Calculated properties

crystal  case  functional  remark  rotationally averaged electronic polarisability in the static limit [Å^3]
gaseous SnCl2(SMe2)  name: dichloro(dimethyl sulfide)tin  ωB97M-V without VV10//ωB97X-D3(BJ)  not checked against measurements  17.8
gaseous PS2  name: phosphorus disulfide  ωB97M-V without VV10//ωB97X-D3(BJ)  not checked against measurements  10.6
gaseous TeHMe  name: hydrido(methyl)tellurium  ωB97M-V without VV10//ωB97X-D3(BJ)  not checked against measurements  8.39
gaseous Si(NMe2)(OEt)  name: (dimethylamido)(ethoxo)silicon  ωB97M-V without VV10//ωB97X-D3(BJ)  not checked against measurements  14.4
gaseous GeCl3(NHtBu)  name: (tert-butylamino)trichlorogermane  ωB97M-V without VV10//ωB97X-D3(BJ)  not checked against measurements  19.0
gaseous Mo(CO)  name: carbonylmolybdenum  ωB97M-V without VV10//ωB97X-D3(BJ)  not checked against measurements  12.6
gaseous BCpCl2  name: dichloro(cyclopentadienyl)borane  ωB97M-V without VV10//ωB97X-D3(BJ)  not checked against measurements  14.4
gaseous SnH3(SH)  name: trihydrido(sulfanyl)tin  ωB97M-V without VV10//ωB97X-D3(BJ)  not checked against measurements  9.56